{"formula": "Ge2 O8 Si1 Zr1", "sg": "P3m1", "xc": "r2SCAN", "m_h* (harmonic average over directions) [mₑ]": 2.063}